Calculated properties

| formula | space group | system | theory | remark | result |
|---|---|---|---|---|---|
| one excess H₂O, molecular or hydrolysed into two hydroxyls, in a-InGaO (In:Ga = 1:5) | - | at a site beside a void where it rests at charge 0 as two hydroxyls, with O bonded to Ga at 1.94 Å, In at 2.18 Å, In at 2.62 Å, and O bonded to Ga at 2.06 Å, In at 2.15 Å, Fermi level at the conduction band minimum, against water vapour | HISS | a learned potential made the glass; not checked against measurements, and a related check on crystals missed; without dispersion; one site in one model; includes a lasting rearrangement of the glass | E^f (q = 0) -0.69 eV |
| near-interface Si vacancy in Si2N2O/Si(001) | - | 0.9 Å into the Si from interface 2, at a site bonded to 1 N + 1 O + 2 Si | HSE06 | one site in one model; a broken-symmetry spin state; this method missed its lab check | thermodynamic charge-state transition energy (+1/0) from the top of the silicon valence band 0.13 eV; depth of the (+1/0) transition level below the Si conduction band edge 1.00 eV; (+1/0) charge transition level above the VBM of amorphous Si2N2O 1.91 eV; conduction band minimum of amorphous Si2N2O minus the (+1/0) charge transition level 3.10 eV |
| In on Al's site near the interface of Al2O3 on As-terminated In0.5Ga0.5As(001) | - | 5.1 Å deep in a-Al2O3 from interface 1 (top As-terminated (001) surface of In0.5Ga0.5As), 5-fold O-coordinated site | HSE06 | one site in one model; one charge is only metastable; the glass itself may hold the carrier; includes a wider rearrangement of the stack; not converged with the cell's size; this method missed its lab check; includes rebonding | 1D configuration coordinate offset ΔQ, charge states 0/-2 24.1 amu^½ Å |
| *CH3CH(CH2)N → *CH3CH(CH)N + *H on the Co/Si-terminated CoSi2(110) facet | - | - | optB88-vdW//rev-vdW-DF2 | not checked against measurements | ΔE_rxn (species adsorbed separately) 0.02 eV |
| Si2H6 adsorbed on Si-terminated tetragonal MoSi2(112) precovered with 4.8 Cl per nm² | - | 1.24 nm² cell | optB88-vdW//rev-vdW-DF2 | the same calculation in rev-vdW-DF2 missed its lab check on clean surfaces | E_ads (negative if bound) -0.45 eV; weakening of adsorption relative to the clean surface (positive if weaker) 0.02 eV |
| Mo2C | #60 | V_Mo–N complex, N coordinated to 5 Mo, host C in off-lattice positions, vacancy formation energy included, N referenced to N2 gas and removed Mo to elemental Mo | PBEsol on rescaled r2SCAN geometries | not checked against measurements | dissolution energy neglecting zero-point vibrations 2.23 eV; E_sol incl. r2SCAN ZPE 2.25 eV |
| monoclinic ZrO2 | #14 | complex of niobium on the zirconium site and an oxygen self-interstitial, charge -2, spin 1/2, about C1 symmetry, nucleus: O with 1 Nb at 2.09 Å, 2 Zr at 2.09 to 2.17 Å and 2 O at 2.32 to 2.37 Å, part of the defect, 2.09 Å from the atom with the most spin | HSE06 | - | isotropic ¹⁷O hyperfine constant A_iso -1.17 MHz; ¹⁷O anisotropic HFCC A_aniso (A∥ = A_iso + 2A_aniso) -4.95 MHz; eQV_zz/h at the ¹⁷O nucleus 2.11 MHz; η_Q 0.73; Voronoi spin population of the atom 0.029 electrons; local p-channel spin population (PAW-sphere projection) 0.009 electrons |
| HfO2 | Pca21 | vacancy of O next to interstitial H, charge -1, at a 4-fold site of O, C1 symmetry, local vibrational mode: the highest of 3 | r2SCAN | - | change in harmonic wavenumber upon deuteration at the defect's H site -481.1 cm⁻¹; harmonic frequency ratio r = ω(H)/ω(D) for deuterium substitution of the defect's hydrogen 1.405 |